crystal; symmetry; lab value; theory; result
CsPu2Cl7; Cmmm; CsPu2Cl7 (phase not stated): refractive index = 1.85 (at 589 nm); r2SCAN+rVV10 shifted to the HSE06 gap; "refractive index in the long-wavelength limit 1.70; ε∞ 2.89; n at 589 nm 1.72; optical birefringence (λ → ∞) 0.025; double refraction for 589 nm light 0.030; Abbe number Vd 40"
monoclinic Cs2YScTe4; P2/m; -; r2SCAN + spin-orbit coupling; "SOC-induced valence-band spin splitting 0.00 meV; k-linear spin-splitting coefficient of the valence band 0.00 eV Å; spin-orbit-induced spin splitting in the conduction band 0.00 meV; spin-splitting parameter α of the conduction band 0.00 eV Å"
LuAsP4; P21/m; -; r²SCAN; calculated band-gap energy 0.44 eV
monoclinic Ca2NpPuP4; P2/m; -; r²SCAN; net spin moment 0.00 μ_B/atom
monoclinic K2Na2NpO4; C2/m; -; r²SCAN; "shortest Np–O distance 2.20 Å; shortest Na–O distance 2.29 Å; shortest K–O distance 2.67 Å"
K5CuSb2; R-3m; -; r2SCAN+rVV10; "convex hull distance ΔE_hull 4 meV/atom; cohesive energy (E_coh) 2.27 eV atom⁻¹; ρ_calc 2.99 g/cm³; DFT+SOC formation energy -0.481 eV atom⁻¹"
monoclinic BiBS3O12; C2/c; -; r2SCAN shifted to the HSE06 gap; "direct absorption onset at α = 1 μm⁻¹ 6.18 eV; calculated E_onset − Eg 0.01 eV; direct absorption onset at α = 10 μm⁻¹ 6.31 eV; direct absorption coefficient at 589 nm 0.00 per μm; limiting efficiency of a 0.5-micrometre-thick solar cell based on the direct absorption spectrum 0.0 %"
hexagonal Hf6PdSb2; P-62m; -; r²SCAN; "number of electrons in occupied 5d states per Hf atom 3.1; occupied Hf 5d band center relative to the Fermi level -2.02 eV; number of electrons in occupied 4d states per Pd atom 9.0; occupied Pd 4d band center relative to the Fermi level -4.55 eV; number of electrons in occupied 5s states per Sb atom 1.4; occupied Sb 5s band center relative to the Fermi level -10.63 eV"